First-principles data

TiTaWMo (F-43m), Cr substituting for Mo, 1 in 8 by GGA-PBEsol => substitution energy E_sub 0.48 eV
ordered LaAl₀.₅Ga₀.₅O₃ (P2₁/c, No. 14) by HISS => V/N 11.2 Å3/atom
Ta-Rh-Ni compound TaRhNi₄ (F4̄3m, No. 216), neutral vacant tantalum site (Va_Ta), supercell size: 24 atoms by HSE06 => DOS within ~0.4 eV of EF 0.538 states/eV per atom, spin polarization near EF -46.79 %, total magnetic moment per cell 9.541 Bohr magnetons, maximum site-projected spin moment 0.656 Bohr magnetons
barium copper oxide (Ba₂CuO₃) (Immm, No. 71) by GGA-PBEsol => DOS within ~0.4 eV of EF 0.123 states/eV per atom
magnesium scandium manganese oxide (MgSc₂MnO₆) (R3̄, No. 148) by r2SCAN+rVV10 (remark: doubtful) => electron effective mass m* 2.22 m_0
CdI2-type vanadium(II) bromide, 2D form, 1L nanosheet by LAK (remark: not the ground state) => maximum site-projected spin moment 2.692 Bohr magnetons
arsenic pentaselenide (Fdd2, No. 43) by GGA-PBEsol (remark: doubtful) => lattice parameter c 5.896 Å
PdP₂S₆ (C2, No. 5), 2D form, layer count 3 by r2SCAN+D3(BJ) => cleavage energy Ecl 0.31 J/m^2